First-principles data

perovskite SrTiO3, (001) film at -1% biaxial strain, space group I4cm, pseudocubic axes a ≤ b / PBEsol (remark: the same calculation in r2SCAN+rVV10 missed its lab check; functionals disagree on how polar it is; the cell is polar, so this may be a frozen ferroelectric's response; r2SCAN+rVV10 missed a lab check of how strain shifts anatase's soft mode; omits the quantum motion that keeps real SrTiO3 non-polar) / soft phonon frequency for polarization along a: 58 cm-1 / frequency of the b-polarised soft phonon: 57 cm-1 / soft phonon frequency for polarization along c: 122 cm-1 / ratio of the soft-mode dielectric strength to the ionic permittivity along a: 0.29 / proportion of the ionic dielectric response along b arising from the soft phonon: 0.31 / Δε_soft/ε_ion along c: 0.40
a (100) superlattice of rutile TiO2 and HfO2, 2 and 1 cation planes in turn, stress-free, space group Pnn2, the ideal rutile cell's axes / r²SCAN+rVV10 (remark: this method missed its lab check; the rutile cell can't hold a distortion that may lower it; the cell is polar, so this may be a frozen ferroelectric's response; undoped rutile TiO2 comes out much too soft) / soft phonon frequency for polarization along a: 183 cm-1 / frequency of the b-polarised soft phonon: 162 cm-1 / soft phonon frequency for polarization along c: 110 cm-1 / ratio of the soft-mode dielectric strength to the ionic permittivity along a: 0.62 / proportion of the ionic dielectric response along b arising from the soft phonon: 0.21 / Δε_soft/ε_ion along c: 0.21
RP-structured Sr2TiO4, (001) film at -3% biaxial strain, space group Cmce, the ideal Ruddlesden-Popper cell's axes a ≤ b / r²SCAN+rVV10 (remark: this method missed its lab check; r2SCAN+rVV10 missed a lab check of how strain shifts anatase's soft mode) / soft phonon frequency for polarization along a: 232 cm-1 / frequency of the b-polarised soft phonon: 232 cm-1 / soft phonon frequency for polarization along c: 225 cm-1 / ratio of the soft-mode dielectric strength to the ionic permittivity along a: 0.28 / proportion of the ionic dielectric response along b arising from the soft phonon: 0.28 / Δε_soft/ε_ion along c: 0.35
rutile TiO2 with 1 Sn for Ti in 8 formula units, (101) film clamped to the lattice of SnO2, space group P1, the ideal rutile cell's axes / r²SCAN+rVV10 (remark: this method missed its lab check; for one orientation of the dopants; the cell is polar, so this may be a frozen ferroelectric's response; r2SCAN+rVV10 missed a lab check of how strain shifts anatase's soft mode; undoped rutile TiO2 comes out much too soft) / soft phonon frequency for polarization along a: 62 cm-1 / frequency of the b-polarised soft phonon: 62 cm-1 / soft phonon frequency for polarization along c: 99 cm-1 / ratio of the soft-mode dielectric strength to the ionic permittivity along a: 0.39 / proportion of the ionic dielectric response along b arising from the soft phonon: 0.32 / Δε_soft/ε_ion along c: 0.46
rutile-type TiO2 with 1 In and 1 Sb substituted on the Ti sublattice per 8-formula-unit cell, lowest in energy of the arrangements tried, relaxed to σ_ij = 0, Cm space group, indexed on the ideal rutile cell with a ≤ b / PBEsol (remark: the same calculation in r2SCAN+rVV10 missed its lab check; the cell is polar, so this may be a frozen ferroelectric's response; undoped rutile TiO2 comes out much too soft) / soft phonon frequency for polarization along a: 77 cm-1 / frequency of the b-polarised soft phonon: 77 cm-1 / soft phonon frequency for polarization along c: 77 cm-1 / ratio of the soft-mode dielectric strength to the ionic permittivity along a: 0.14 / proportion of the ionic dielectric response along b arising from the soft phonon: 0.14 / Δε_soft/ε_ion along c: 0.51
(001)-oriented rock-salt SrO/BaO superlattice, 1 cation planes alternating with 1, at zero stress, P4mm space group, pseudo-cubic axes ordered a ≤ b / LDA (remark: the same calculation in r2SCAN+rVV10 missed its lab check; functionals disagree on whether it's polar; the cell is polar, so this may be a frozen ferroelectric's response) / soft phonon frequency for polarization along a: 93 cm-1 / frequency of the b-polarised soft phonon: 93 cm-1 / soft phonon frequency for polarization along c: 189 cm-1 / ratio of the soft-mode dielectric strength to the ionic permittivity along a: 0.24 / proportion of the ionic dielectric response along b arising from the soft phonon: 0.24 / Δε_soft/ε_ion along c: 0.82
LaScO3 crystallized in a perovskite lattice, biaxially strained (001) film, ε = +3%, space group P21/m, pseudo-cubic frame with a ≤ b / LDA (remark: the same calculation in r2SCAN+rVV10 missed its lab check; r2SCAN+rVV10 missed a lab check of how strain shifts anatase's soft mode) / soft phonon frequency for polarization along a: 99 cm-1 / frequency of the b-polarised soft phonon: 120 cm-1 / soft phonon frequency for polarization along c: 147 cm-1 / ratio of the soft-mode dielectric strength to the ionic permittivity along a: 0.11 / proportion of the ionic dielectric response along b arising from the soft phonon: 0.54 / Δε_soft/ε_ion along c: 0.17
rutile TiO2, (001)-oriented film under +3% epitaxial strain, I-4 symmetry, axes of the ideal rutile cell, a ≤ b / LDA (remark: the same calculation in r2SCAN+rVV10 missed its lab check; r2SCAN+rVV10 missed a lab check of how strain shifts anatase's soft mode; undoped rutile TiO2 comes out much too soft) / soft phonon frequency for polarization along a: 117 cm-1 / frequency of the b-polarised soft phonon: 117 cm-1 / soft phonon frequency for polarization along c: 132 cm-1 / ratio of the soft-mode dielectric strength to the ionic permittivity along a: 0.43 / proportion of the ionic dielectric response along b arising from the soft phonon: 0.43 / Δε_soft/ε_ion along c: 0.94
perovskite LaAlO3, (001) film at -1% biaxial strain, space group I4/mcm, pseudocubic axes a ≤ b / PBEsol (remark: the same calculation in r2SCAN+rVV10 missed its lab check; r2SCAN+rVV10 missed a lab check of how strain shifts anatase's soft mode) / soft phonon frequency for polarization along a: 178 cm-1 / frequency of the b-polarised soft phonon: 178 cm-1 / soft phonon frequency for polarization along c: 186 cm-1 / ratio of the soft-mode dielectric strength to the ionic permittivity along a: 0.78 / proportion of the ionic dielectric response along b arising from the soft phonon: 0.78 / Δε_soft/ε_ion along c: 0.77
periodic (100) heterostructure of rutile-structured TiO2 and SiO2, bilayer period of 5 + 1 cation planes, zero-stress P2/m phase, directions indexed as in ideal rutile / LDA (remark: the same calculation in r2SCAN+rVV10 missed its lab check; undoped rutile TiO2 comes out much too soft) / soft phonon frequency for polarization along a: 159 cm-1 / frequency of the b-polarised soft phonon: 191 cm-1 / soft phonon frequency for polarization along c: 144 cm-1 / ratio of the soft-mode dielectric strength to the ionic permittivity along a: 0.14 / proportion of the ionic dielectric response along b arising from the soft phonon: 0.65 / Δε_soft/ε_ion along c: 0.66
rock-salt BaO, stress-free, space group Fm-3m, pseudocubic axes a ≤ b ≤ c / PBEsol (remark: the same calculation in r2SCAN+rVV10 missed its lab check; the soft mode is very sensitive to the pseudopotentials) / soft phonon frequency for polarization along a: 78 cm-1 / frequency of the b-polarised soft phonon: 78 cm-1 / soft phonon frequency for polarization along c: 78 cm-1 / ratio of the soft-mode dielectric strength to the ionic permittivity along a: 1 / proportion of the ionic dielectric response along b arising from the soft phonon: 1 / Δε_soft/ε_ion along c: 1
Ruddlesden-Popper Sr3Ti2O7, (001) film clamped to the lattice of SrRuO3, space group I4/mmm, the ideal Ruddlesden-Popper cell's axes a ≤ b / PBEsol (remark: the same calculation in r2SCAN+rVV10 missed its lab check; r2SCAN+rVV10 missed a lab check of how strain shifts anatase's soft mode) / soft phonon frequency for polarization along a: 71 cm-1 / frequency of the b-polarised soft phonon: 71 cm-1 / soft phonon frequency for polarization along c: 191 cm-1 / ratio of the soft-mode dielectric strength to the ionic permittivity along a: 0.45 / proportion of the ionic dielectric response along b arising from the soft phonon: 0.45 / Δε_soft/ε_ion along c: 0.33
perovskite-type SrTiO3 in which lanthanum replaces 2 of the strontium atoms and scandium replaces 2 of the titanium atoms in 8 formula units, stress-free SQS, single configuration, sp. gr. Cc, pseudocubic c ≥ b ≥ a / r²SCAN+rVV10 (remark: this method missed its lab check; the cell is polar, so this may be a frozen ferroelectric's response; omits the quantum motion that keeps real SrTiO3 non-polar) / soft phonon frequency for polarization along a: 144 cm-1 / frequency of the b-polarised soft phonon: 144 cm-1 / soft phonon frequency for polarization along c: 136 cm-1 / ratio of the soft-mode dielectric strength to the ionic permittivity along a: 0.18 / proportion of the ionic dielectric response along b arising from the soft phonon: 0.18 / Δε_soft/ε_ion along c: 0.13
rutile cell of 8 TiO2 formula units in which hafnium replaces 1 of the titanium atoms, coherent (110) epilayer on SnO2 substrate, SG Cm, ideal rutile crystal axes (a ≤ b) / r²SCAN+rVV10 (remark: this method missed its lab check; functionals give different space groups; for one orientation of the dopants; the cell is polar, so this may be a frozen ferroelectric's response; r2SCAN+rVV10 missed a lab check of how strain shifts anatase's soft mode; undoped rutile TiO2 comes out much too soft) / soft phonon frequency for polarization along a: 41 cm-1 / frequency of the b-polarised soft phonon: 41 cm-1 / soft phonon frequency for polarization along c: 96 cm-1 / ratio of the soft-mode dielectric strength to the ionic permittivity along a: 0.26 / proportion of the ionic dielectric response along b arising from the soft phonon: 0.26 / Δε_soft/ε_ion along c: 0.27
perovskite SrTiO3 with 1 Ti replaced by Hf in a supercell of 4 formula units, (110)-oriented film under -2% biaxial strain, space group P1, pseudocubic setting with a ≤ b / LDA (remark: the same calculation in r2SCAN+rVV10 missed its lab check; for one orientation of the dopants; the cell is polar, so this may be a frozen ferroelectric's response; r2SCAN+rVV10 missed a lab check of how strain shifts anatase's soft mode; omits the quantum motion that keeps real SrTiO3 non-polar) / soft phonon frequency for polarization along a: 74 cm-1 / frequency of the b-polarised soft phonon: 74 cm-1 / soft phonon frequency for polarization along c: 74 cm-1 / ratio of the soft-mode dielectric strength to the ionic permittivity along a: 0.15 / proportion of the ionic dielectric response along b arising from the soft phonon: 0.29 / Δε_soft/ε_ion along c: 0.54
perovskite BaTiO3, (001) film clamped to the lattice of SrVO3, space group P4mm, pseudocubic axes a ≤ b / PBEsol (remark: the same calculation in r2SCAN+rVV10 missed its lab check; the cell is polar, so this may be a frozen ferroelectric's response; r2SCAN+rVV10 missed a lab check of how strain shifts anatase's soft mode) / soft phonon frequency for polarization along a: 176 cm-1 / frequency of the b-polarised soft phonon: 176 cm-1 / soft phonon frequency for polarization along c: 158 cm-1 / ratio of the soft-mode dielectric strength to the ionic permittivity along a: 0.11 / proportion of the ionic dielectric response along b arising from the soft phonon: 0.11 / Δε_soft/ε_ion along c: 0.65
perovskite-type SrHfO3 co-doped on the O sublattice with 1 N and 1 F per 8 formula units, stress-free P1 cell, most stable ordering found, pseudocubic frame with a ≤ b ≤ c / LDA (remark: the same calculation in r2SCAN+rVV10 missed its lab check) / soft phonon frequency for polarization along a: 196 cm-1 / frequency of the b-polarised soft phonon: 247 cm-1 / soft phonon frequency for polarization along c: 247 cm-1 / ratio of the soft-mode dielectric strength to the ionic permittivity along a: 0.18 / proportion of the ionic dielectric response along b arising from the soft phonon: 0.09 / Δε_soft/ε_ion along c: 0.11
periodic (101) heterostructure of rutile-structured TiO2 and ZrO2, 1/1 periodicity in cation planes, stress-free cell of Pc symmetry, with a, b and c following the ideal rutile axes / LDA (remark: the same calculation in r2SCAN+rVV10 missed its lab check; the cell is polar, so this may be a frozen ferroelectric's response; undoped rutile TiO2 comes out much too soft) / soft phonon frequency for polarization along a: 85 cm-1 / frequency of the b-polarised soft phonon: 140 cm-1 / soft phonon frequency for polarization along c: 85 cm-1 / ratio of the soft-mode dielectric strength to the ionic permittivity along a: 0.18 / proportion of the ionic dielectric response along b arising from the soft phonon: 0.34 / Δε_soft/ε_ion along c: 0.14
perovskite BaTiO3 supercell of 8 formula units with 1 Ti vacancy and 2 O vacancies, stress-free monoclinic Cm phase, most stable ordering found, pseudocubic frame with a ≤ b ≤ c / r²SCAN+rVV10 (remark: this method missed its lab check; the cell is polar, so this may be a frozen ferroelectric's response) / soft phonon frequency for polarization along a: 135 cm-1 / frequency of the b-polarised soft phonon: 135 cm-1 / soft phonon frequency for polarization along c: 158 cm-1 / ratio of the soft-mode dielectric strength to the ionic permittivity along a: 0.20 / proportion of the ionic dielectric response along b arising from the soft phonon: 0.20 / Δε_soft/ε_ion along c: 0.27
Ruddlesden-Popper Sr2TiO4 with 2 Al for Ti and 1 O vacancy in 4 formula units, lowest arrangement found, stress-free, space group Cmmm, the ideal Ruddlesden-Popper cell's axes a ≤ b / LDA (remark: the same calculation in r2SCAN+rVV10 missed its lab check) / soft phonon frequency for polarization along a: 146 cm-1 / frequency of the b-polarised soft phonon: 146 cm-1 / soft phonon frequency for polarization along c: 245 cm-1 / ratio of the soft-mode dielectric strength to the ionic permittivity along a: 0.57 / proportion of the ionic dielectric response along b arising from the soft phonon: 0.62 / Δε_soft/ε_ion along c: 0.51
periodic (100) heterostructure of rutile-structured TiO2 and SnO2, bilayer period of 3 + 1 cation planes, zero-stress P2/m phase, directions indexed as in ideal rutile / LDA (remark: the same calculation in r2SCAN+rVV10 missed its lab check; functionals disagree on whether it's polar; undoped rutile TiO2 comes out much too soft) / soft phonon frequency for polarization along a: 214 cm-1 / frequency of the b-polarised soft phonon: 195 cm-1 / soft phonon frequency for polarization along c: 33 cm-1 / ratio of the soft-mode dielectric strength to the ionic permittivity along a: 0.57 / proportion of the ionic dielectric response along b arising from the soft phonon: 0.78 / Δε_soft/ε_ion along c: 0.97
rutile TiO2 with 1 Mg for Ti and 1 O vacancy in 8 formula units, lowest arrangement found, (110) film clamped to the lattice of IrO2, space group P1, the ideal rutile cell's axes a ≤ b / LDA (remark: the same calculation in r2SCAN+rVV10 missed its lab check; functionals disagree on whether it's polar; for one orientation of the dopants; the cell is polar, so this may be a frozen ferroelectric's response; r2SCAN+rVV10 missed a lab check of how strain shifts anatase's soft mode; undoped rutile TiO2 comes out much too soft) / soft phonon frequency for polarization along a: 46 cm-1 / frequency of the b-polarised soft phonon: 46 cm-1 / soft phonon frequency for polarization along c: 46 cm-1 / ratio of the soft-mode dielectric strength to the ionic permittivity along a: 0.15 / proportion of the ionic dielectric response along b arising from the soft phonon: 0.13 / Δε_soft/ε_ion along c: 0.27
anatase TiO2 with 2 Ga for Ti and 2 Ta for Ti in 8 formula units, lowest arrangement found, stress-free, space group C2/m, the ideal anatase cell's axes a ≤ b / PBEsol (remark: the same calculation in r2SCAN+rVV10 missed its lab check) / soft phonon frequency for polarization along a: 131 cm-1 / frequency of the b-polarised soft phonon: 183 cm-1 / soft phonon frequency for polarization along c: 315 cm-1 / ratio of the soft-mode dielectric strength to the ionic permittivity along a: 0.20 / proportion of the ionic dielectric response along b arising from the soft phonon: 0.10 / Δε_soft/ε_ion along c: 0.14
anatase TiO2/SiO2 (100) superlattice, 1 and 1 cation planes in turn, stress-free, space group P21/m, the ideal anatase cell's axes / PBEsol (remark: the same calculation in r2SCAN+rVV10 missed its lab check) / soft phonon frequency for polarization along a: 415 cm-1 / frequency of the b-polarised soft phonon: 407 cm-1 / soft phonon frequency for polarization along c: 494 cm-1 / ratio of the soft-mode dielectric strength to the ionic permittivity along a: 0.48 / proportion of the ionic dielectric response along b arising from the soft phonon: 0.22 / Δε_soft/ε_ion along c: 0.75